We ran r2SCAN meta-GGA on trigonal VMoAl (P3m1, trigonal) and found that its theoretical E_g is 0.00 eV.

We ran r2SCAN meta-GGA on Ca2Pd5Sb2 (P4/mmm) and found that its ε_2 at 3 eV excluding the intraband (Drude) term is 8.5 and its ε_2 at 5 eV excluding the intraband (Drude) term is 4.4.